At the r2SCAN+U level, perovskite YFeO3 shows a 1D u_rms(Y) at 298 K of 0.069 Å, a 1D u_rms(Fe) at 298 K of 0.062 Å and a 1D u_rms(O) at 298 K of 0.075 Å. At the DFT-r2SCAN level, Ho3Pd4Ge4 (space group Immm) shows a ħΩ_p of 3.1 eV, a square root of the mean-square Fermi velocity of 0.33 ×10⁶ m/s, a ħω_ln of 13 meV, a root-mean-square phonon energy ħω_2 weighted by electron–phonon coupling of 15 meV, an EPC constant λ × second moment of the phonon energy ⟨ω²⟩ of 130 meV² and a median phonon energy weighted by α²F(ω)/ω of 12 meV.